{"compound": "Ba2TaNbO6", "space_group": "No. 225", "method": "r2SCAN meta-GGA", "ρ_calc [g/cm³]": 7.767, "nearest-neighbor distance averaged over all atoms [Å]": 2.209, "unit-cell edge length a [Å]": 8.199, "average distance from Nb to its 6 nearest neighbors [Å]": 2.067, "average distance from Ta to its 6 nearest neighbors [Å]": 2.033}
{"compound": "BaAs2InS4", "space_group": "No. 23", "method": "r2SCAN meta-GGA", "ρ_calc [g/cm³]": 4.472, "nearest-neighbor distance averaged over all atoms [Å]": 2.602, "unit-cell edge length a [Å]": 7.022, "b lattice parameter [Å]": 7.256, "c [Å]": 7.730, "average nearest-neighbor distance at the 2-coordinate As site [Å]": 2.585}
{"compound": "Mg2CdTe3", "space_group": "No. 36", "method": "r2SCAN meta-GGA", "ρ_calc [g/cm³]": 4.390, "nearest-neighbor distance averaged over all atoms [Å]": 2.804, "unit-cell edge length a [Å]": 13.78, "b lattice parameter [Å]": 7.953, "c [Å]": 7.511, "average nearest-neighbor distance at the 4-coordinate Mg site [Å]": 2.798}
{"compound": "PbZn4SeTe4", "space_group": "No. 139", "method": "r2SCAN meta-GGA", "ρ_calc [g/cm³]": 7.089, "nearest-neighbor distance averaged over all atoms [Å]": 2.828, "unit-cell edge length a [Å]": 4.136, "c [Å]": 28.98, "average nearest-neighbor distance at the 6-coordinate Zn site [Å]": 2.902}
{"compound": "Y4AuZn2Al", "space_group": "No. 166", "method": "r2SCAN meta-GGA", "ρ_calc [g/cm³]": 6.416, "nearest-neighbor distance averaged over all atoms [Å]": 3.064, "unit-cell edge length a [Å]": 5.067, "c [Å]": 24.80, "average nearest-neighbor distance at the 8-coordinate Au site [Å]": 3.078}
{"compound": "NbTa3", "space_group": "P42/mmc", "method": "r2SCAN meta-GGA", "ρ_calc [g/cm³]": 14.27, "nearest-neighbor distance averaged over all atoms [Å]": 2.698, "unit-cell edge length a [Å]": 5.369, "c [Å]": 5.132, "mean first-shell distance at the Ta site [Å]": 3.036}
{"compound": "V4GaSnC2", "space_group": "No. 187", "method": "r2SCAN meta-GGA", "ρ_calc [g/cm³]": 6.888, "nearest-neighbor distance averaged over all atoms [Å]": 2.215, "unit-cell edge length a [Å]": 3.004, "c [Å]": 12.84, "average nearest-neighbor distance at the 12-coordinate Sn site [Å]": 2.920}
{"compound": "Pt3Te5Se", "space_group": "No. 146", "method": "r2SCAN+D3(BJ)", "ρ_calc [g/cm³]": 9.936, "nearest-neighbor distance averaged over all atoms [Å]": 2.641, "unit-cell edge length a [Å]": 6.911, "c [Å]": 15.79, "average distance from Se to its 3 nearest neighbors [Å]": 2.586, "average distance from Te to its 3 nearest neighbors [Å]": 2.687}
{"compound": "FeRhF6", "space_group": "No. 148", "method": "DFT (PBEsol)", "ρ_calc [g/cm³]": 4.572, "nearest-neighbor distance averaged over all atoms [Å]": 1.945, "unit-cell edge length a [Å]": 5.044, "c [Å]": 13.49, "average nearest-neighbor distance at the 6-coordinate Fe site [Å]": 1.942}
{"compound": "AgCu2Al4", "space_group": "No. 65", "method": "r2SCAN meta-GGA", "ρ_calc [g/cm³]": 5.363, "nearest-neighbor distance averaged over all atoms [Å]": 2.541, "unit-cell edge length a [Å]": 6.115, "b lattice parameter [Å]": 8.381, "c [Å]": 4.143, "average nearest-neighbor distance at the 12-coordinate Ag site [Å]": 2.737}
{"compound": "WMoRu2", "space_group": "No. 123", "method": "DFT (PBEsol)", "remark": "doubtful", "ρ_calc [g/cm³]": 13.84}
{"compound": "scandium disilicide (ScSi2)", "space_group": "No. 63", "method": "r2SCAN meta-GGA", "ρ_calc [g/cm³]": 3.328, "nearest-neighbor distance averaged over all atoms [Å]": 2.572, "unit-cell edge length a [Å]": 3.748, "b lattice parameter [Å]": 14.69, "c [Å]": 3.666, "average nearest-neighbor distance at the 10-coordinate Sc site [Å]": 2.818}
{"compound": "Rb4SnP2", "space_group": "No. 166", "method": "r2SCAN meta-GGA", "ρ_calc [g/cm³]": 2.994, "nearest-neighbor distance averaged over all atoms [Å]": 3.068, "unit-cell edge length a [Å]": 6.040, "c [Å]": 27.52, "average nearest-neighbor distance at the 2-coordinate Sn site [Å]": 2.487}
{"compound": "AuZn2Ge", "space_group": "No. 194", "method": "r2SCAN meta-GGA", "ρ_calc [g/cm³]": 9.547, "nearest-neighbor distance averaged over all atoms [Å]": 2.588, "unit-cell edge length a [Å]": 4.554, "c [Å]": 7.753, "average nearest-neighbor distance at the 11-coordinate Au site [Å]": 2.786}
{"compound": "W2MoPt", "space_group": "No. 123", "method": "r2SCAN meta-GGA", "ρ_calc [g/cm³]": 17.56, "nearest-neighbor distance averaged over all atoms [Å]": 2.798, "unit-cell edge length a [Å]": 3.977, "c [Å]": 3.938, "average nearest-neighbor distance at the 12-coordinate Mo site [Å]": 2.803}
{"compound": "MgBeZn2Se4", "space_group": "No. 160", "method": "HSE06 hybrid DFT", "ρ_calc [g/cm³]": 4.451, "nearest-neighbor distance averaged over all atoms [Å]": 2.390, "unit-cell edge length a [Å]": 3.973, "c [Å]": 39.29, "average nearest-neighbor distance at the 4-coordinate Se site [Å]": 2.443}
{"compound": "CaY2Ag2Au", "space_group": "I4mm", "method": "r2SCAN meta-GGA", "ρ_calc [g/cm³]": 7.314, "nearest-neighbor distance averaged over all atoms [Å]": 3.086, "unit-cell edge length a [Å]": 5.114, "c [Å]": 21.90, "mean first-shell distance at the Ag site [Å]": 3.335}
{"compound": "Pb2SiC", "space_group": "P3m1", "method": "DFT (PBEsol)", "ρ_calc [g/cm³]": 9.092, "nearest-neighbor distance averaged over all atoms [Å]": 2.403, "unit-cell edge length a [Å]": 3.322, "c [Å]": 17.36, "mean first-shell distance at the Pb site [Å]": 2.924}
{"compound": "C2GeSi", "space_group": "No. 156", "method": "r2SCAN meta-GGA", "ρ_calc [g/cm³]": 4.152, "nearest-neighbor distance averaged over all atoms [Å]": 1.849, "unit-cell edge length a [Å]": 2.922, "c [Å]": 13.49, "average nearest-neighbor distance at the 4-coordinate C site [Å]": 1.797}
{"compound": "GeSn5C2", "space_group": "No. 156", "method": "DFT (PBEsol)", "ρ_calc [g/cm³]": 6.480, "nearest-neighbor distance averaged over all atoms [Å]": 2.311, "unit-cell edge length a [Å]": 3.442, "c [Å]": 17.24, "mean first-shell distance at the Sn site [Å]": 2.713}
{"compound": "Al2Ga3N5", "space_group": "Imm2", "method": "r2SCAN meta-GGA", "ρ_calc [g/cm³]": 5.024, "nearest-neighbor distance averaged over all atoms [Å]": 1.905, "unit-cell edge length a [Å]": 3.148, "b lattice parameter [Å]": 15.74, "c [Å]": 4.444, "average nearest-neighbor distance at the 4-coordinate Ga site [Å]": 1.952}
{"compound": "CoPt", "space_group": "No. 166", "method": "DFT (PBEsol)", "ρ_calc [g/cm³]": 16.12, "nearest-neighbor distance averaged over all atoms [Å]": 2.513, "unit-cell edge length a [Å]": 2.664, "c [Å]": 25.55, "average nearest-neighbor distance at the 12-coordinate Co site [Å]": 2.589, "experiment": "CoPt (P4/mmm): density = 15.5 g/cm³"}
{"compound": "WRu2Pd", "space_group": "No. 123", "method": "r2SCAN meta-GGA", "ρ_calc [g/cm³]": 14.35, "nearest-neighbor distance averaged over all atoms [Å]": 2.702, "unit-cell edge length a [Å]": 3.907, "c [Å]": 3.734, "average nearest-neighbor distance at the 12-coordinate Pd site [Å]": 2.722}
{"compound": "Au6InSn", "space_group": "P-6m2", "method": "r2SCAN meta-GGA", "ρ_calc [g/cm³]": 15.53, "nearest-neighbor distance averaged over all atoms [Å]": 2.883, "average nearest-neighbor distance at the 12-coordinate Au site [Å]": 2.996}
{"compound": "ScVO4", "space_group": "Cmcm", "method": "r2SCAN meta-GGA", "ρ_calc [g/cm³]": 3.379, "nearest-neighbor distance averaged over all atoms [Å]": 1.772, "unit-cell edge length a [Å]": 5.696, "b lattice parameter [Å]": 8.438, "c [Å]": 6.539, "closest interatomic contact involving vanadium [Å]": 1.668, "experiment": "ScVO4 (I41/amd): density = 3.6 g/cm³"}
{"compound": "PtPd2NiGe2", "space_group": "No. 115", "method": "r2SCAN meta-GGA", "ρ_calc [g/cm³]": 11.54, "nearest-neighbor distance averaged over all atoms [Å]": 2.438, "unit-cell edge length a [Å]": 3.716, "c [Å]": 6.375, "average nearest-neighbor distance at the 8-coordinate Pt site [Å]": 2.547}
{"compound": "IrGe2", "space_group": "I4/mcm", "method": "r2SCAN meta-GGA", "ρ_calc [g/cm³]": 11.77, "nearest-neighbor distance averaged over all atoms [Å]": 2.539, "unit-cell edge length a [Å]": 5.862, "c [Å]": 5.543, "closest interatomic contact involving iridium [Å]": 2.626}
{"compound": "NaHS", "space_group": "R3m", "method": "HSE06 hybrid DFT", "ρ_calc [g/cm³]": 1.792, "nearest-neighbor distance averaged over all atoms [Å]": 1.758, "unit-cell edge length a [Å]": 4.466, "c [Å]": 9.023, "average nearest-neighbor distance at the 3-coordinate Na site [Å]": 2.593, "experiment": "NaHS (R-3m): density = 1.79 g/cm³ (298 K)"}
{"compound": "Mg3Y3IrSi2", "space_group": "P-62m", "method": "r2SCAN meta-GGA", "ρ_calc [g/cm³]": 5.113, "nearest-neighbor distance averaged over all atoms [Å]": 2.823, "unit-cell edge length a [Å]": 7.189, "c [Å]": 4.268, "average nearest-neighbor distance at the 9-coordinate Ir site [Å]": 2.809}
{"compound": "SiSeS", "space_group": "No. 4", "method": "HSE06+D3", "ρ_calc [g/cm³]": 2.972, "nearest-neighbor distance averaged over all atoms [Å]": 2.175, "unit-cell edge length a [Å]": 6.029, "b lattice parameter [Å]": 8.068, "c [Å]": 6.546, "conventional-cell β [degrees]": 102.4, "experiment": "SiSeS (phase not stated): density = 2.67 g/cm³ (orthorhombic, shock-synthesised, X-ray density)"}
{"compound": "Mg2Ru3In", "space_group": "No. 65", "method": "DFT (PBEsol)", "ρ_calc [g/cm³]": 8.453, "nearest-neighbor distance averaged over all atoms [Å]": 2.664, "unit-cell edge length a [Å]": 4.358, "b lattice parameter [Å]": 13.05, "c [Å]": 3.222, "average nearest-neighbor distance at the 8-coordinate Ru site [Å]": 2.711}
{"compound": "Zr3Sb", "space_group": "No. 59", "method": "r2SCAN meta-GGA", "ρ_calc [g/cm³]": 7.407, "nearest-neighbor distance averaged over all atoms [Å]": 3.030, "unit-cell edge length a [Å]": 5.151, "b lattice parameter [Å]": 6.070, "c [Å]": 5.671, "average nearest-neighbor distance at the 12-coordinate Sb site [Å]": 3.154}